DFT results

| Formula | Symmetry | System | Theory | Result |
|---|---|---|---|---|
| cubic YPt<sub>2</sub> | Fd-3m | r2SCAN structure | r2SCAN + spin-orbit coupling | product ρλ of resistivity and mean free path (constant mean free path) 23.8 ×10⁻¹⁶ Ω m² |
| Pd3S | Cmcm | r2SCAN structure, axes b < c < a | GGA-PBEsol | product ρλ of resistivity and mean free path (constant mean free path, along a) 19.7 ×10⁻¹⁶ Ω m²; product ρλ of resistivity and mean free path (constant mean free path, along b) 36.1 ×10⁻¹⁶ Ω m²; product ρλ of resistivity and mean free path (constant mean free path, along c) 35.3 ×10⁻¹⁶ Ω m²; product ρλ of resistivity and mean free path (constant mean free path, from the conductivity's mean over directions) 28.1 ×10⁻¹⁶ Ω m² |
| cubic Sc<sub>3</sub>TlB | Pm-3m | r2SCAN structure | r2SCAN + spin-orbit coupling | product ρλ of resistivity and mean free path (constant mean free path) 19.9 ×10⁻¹⁶ Ω m² |
| AuCu3-type LuPd<sub>3</sub> | - | r2SCAN structure | GGA-PBEsol | product ρλ of resistivity and mean free path (constant mean free path) 12.3 ×10⁻¹⁶ Ω m² |
| tetragonal Ti<sub>2</sub>Ga<sub>3</sub> | P4/m | r2SCAN structure | HSE | product ρλ of resistivity and mean free path (constant mean free path, along a) 14.0 ×10⁻¹⁶ Ω m²; product ρλ of resistivity and mean free path (constant mean free path, along c) 20.0 ×10⁻¹⁶ Ω m²; product ρλ of resistivity and mean free path (constant mean free path, from the conductivity's mean over directions) 15.6 ×10⁻¹⁶ Ω m² |
| orthorhombic LuNi | Pnma | r2SCAN structure, axes b < c < a | r²SCAN | product ρλ of resistivity and mean free path (constant mean free path, along a) 12.7 ×10⁻¹⁶ Ω m²; product ρλ of resistivity and mean free path (constant mean free path, along b) 10.2 ×10⁻¹⁶ Ω m²; product ρλ of resistivity and mean free path (constant mean free path, along c) 24.3 ×10⁻¹⁶ Ω m²; product ρλ of resistivity and mean free path (constant mean free path, from the conductivity's mean over directions) 13.8 ×10⁻¹⁶ Ω m² |
| tetragonal Hf<sub>4</sub>CuP | P4/mcc | r2SCAN structure | HSE | product ρλ of resistivity and mean free path (constant mean free path, along a) 20.4 ×10⁻¹⁶ Ω m²; product ρλ of resistivity and mean free path (constant mean free path, along c) 13.8 ×10⁻¹⁶ Ω m²; product ρλ of resistivity and mean free path (constant mean free path, from the conductivity's mean over directions) 17.6 ×10⁻¹⁶ Ω m² |
| SrPd2P2 | I4/mmm | r2SCAN structure | GGA-PBEsol | product ρλ of resistivity and mean free path (constant mean free path, along a) 16.7 ×10⁻¹⁶ Ω m²; product ρλ of resistivity and mean free path (constant mean free path, along c) 10.0 ×10⁻¹⁶ Ω m²; product ρλ of resistivity and mean free path (constant mean free path, from the conductivity's mean over directions) 13.7 ×10⁻¹⁶ Ω m² |